C5Me5H adsorbed on hydroxylated α-Al2O3(0001), with 15.3 bridging OH per nm², molecular adsorption, coverage 0.73 nm⁻² by r²SCAN+rVV10 -> E_def(surface) 0.02 eV, E_def(adsorbate) 0.01 eV, ΔE_int of the deformed adsorbate and slab -1.03 eV, E_ads,nl (nonlocal dispersion part of the adsorption energy) -0.58 eV
non-crystalline InGaZnO4 formed by cooling at 3 kelvin per picosecond, Zn atom (neighbours O at 1.91, 1.99, 2.09 and 2.26 Å; H at 1.81 Å; nearest metal Zn at 2.81 Å; 1.81 Å from the defect) at an O vacancy holding one H (charge +1; as H on metal; the missing O was bonded to 2 In, 1 Ga and 1 Zn; nearest metals In at 2.1 Å, Zn at 2.2 Å, Ga at 2.2 Å, In at 2.8 Å and Ga at 3.3 Å) by r²SCAN ΔSCF (remark: not checked against measurements; a learned potential made the glass; includes a lasting rearrangement of the glass; without the cell's charged background, about 0.2 eV higher per unit of positive charge) -> Zn 2p binding energy relative to the average for zinc in the defect-free film -0.07 eV
amorphous SiO2 with 4.1 Si-CH3 per nm², recoil ejection of O from the surface, kick along the outward normal to the O atom, which has 2 O-Si bonds to the surface and lies 1.86 Å below the highest atom, 1.45 nm² cell at 0 K, one trajectory after a recoil of 10.5 eV by r²SCAN molecular dynamics (remark: a learned potential made the glass) -> displacement of O along the outward surface normal after 4.95 fs 0.54 Å, displacement of O along the outward surface normal after 11.02 fs 1.06 Å, displacement of O along the outward surface normal after 19.48 fs 1.55 Å, displacement of O along the outward surface normal after 31.48 fs 2.03 Å, displacement of O along the outward surface normal after 47.98 fs 2.54 Å, displacement of O along the outward surface normal after 65.98 fs 3.01 Å
dissociative electron ionisation of an isolated C2H5F molecule into CH3CHF⁺, atomic hydrogen and 2 outgoing electrons, parent molecule: fluoroethane by ωB97M-V//ωB97X-D3(BJ) -> thermochemical reaction threshold ΔE(0 K) 11.94 eV
Ru (ruthenium metal) in P63/mmc, jump of one solute In atom into a neighboring Ru vacancy, 2.7 Å hop along (1, 1, 0) in fractional coordinates by PBEsol + a wind-force scattering model (remark: the same calculation in r2SCAN missed its lab check; its sign is often wrong in transition metals) -> electron-wind coefficient K = Z*_wind ρ for current along the jump (negative for a push along the electron flow) 56 μΩ·cm
V_Ge near the interface of Si0.75Ge0.25 grown pseudomorphically on Si(001), depth in Si0.75Ge0.25 = 7.6 Å relative to interface 1, first-shell neighbours 2×Ge, 2×Si by HSE (remark: one site in one model; a nearby site is lower; a lower state of another sort isn't counted; this method missed its lab check) -> thermodynamic charge transition level ε(-1/-2) referenced to the Si0.75Ge0.25 valence band maximum 0.58 eV, E_c − E(-1/-2), Si0.75Ge0.25 0.34 eV, thermodynamic transition level ε(-1/-2) relative to the Si valence band maximum 0.84 eV, trap level depth E_c − E_t for the -1/-2 transition, relative to E_c of silicon 0.29 eV
surface reaction MoF6(ads) + B(ads) → MoF5(ads) + BF(ads) on Mo(110) by optB88-vdW//rev-vdW-DF2 (remark: this method puts whole depositions too far uphill; an adsorbed state has a lower form, perhaps behind a barrier) -> reaction energy with each species adsorbed separately -2.16 eV
Si (elemental silicon), complex formed by a substitutional Au impurity and H in an interstitial position, charge -1, spin 1/2, about C1 symmetry, nucleus: Si with 4 Si at 2.36 to 2.37 Å, 5.95 Å from the atom with the most spin by HSE (remark: the isotropic part lacks core polarization) -> weakest principal silicon-29 hyperfine coupling -13.0 MHz, middle principal silicon-29 HFC value by magnitude -14.4 MHz, largest-magnitude principal value of the ²⁹Si hyperfine tensor -25.9 MHz
a free-standing (101) film of 8 cation layers cut from polar orthorhombic (Pca21) HfO2, polar axis c, with 1 × (Cl⁻ added on the positive face and H⁺ added on the negative face) per 36 Å² cell by HSE06 on r²SCAN+rVV10 geometries (remark: not checked against measurements; sensitive to the arrangement of H; the k-mesh can miss a band edge) -> electron affinity from the bulk CBM at the positive polar surface 2.19 eV, E_ea relative to the bulk conduction-band edge (negatively polarised face) 0.69 eV
amorphous In-Ga-Zn-O (In:Ga:Zn = 4:2:3), In atom (bonded to 6 O at 2.11 to 2.31 Å), undefected host, quenched structure no. 3 by LAK on r²SCAN geometries (remark: such values missed their lab check, which had only other elements; a learned potential made the glass) -> ¹¹⁵In NQCC (C_Q) 152 MHz
Fe4LaP12 in Im-3, after r2SCAN structural relaxation by PBEsol + Boltzmann transport with a constant mean free path (remark: the same calculation in r2SCAN missed its lab check) -> ordinary Hall effect (OHE) coefficient at 295 K (weak field, negative for electrons) 5.66 ×10⁻¹⁰ m³/C
hydrogen-passivated Si0.5Ge0.5(100)-(2×1) surface with a single H on every dimer atom, PH3 adsorbed, 1.22 nm² supercell by HSE06-D3(BJ)//r²SCAN+rVV10 (remark: not checked against measurements; one random arrangement of the alloy) -> ΔE_ads for the molecularly adsorbed state (negative = stable) -0.33 eV
gas-phase ion-pair formation e⁻ + GaMe2(iPr) → GaMe2⁺ + iPr⁻ + e⁻ by ωB97M-V//ωB97X-D3(BJ) (remark: not checked against measurements) -> thermochemical reaction threshold ΔE(0 K) 8.99 eV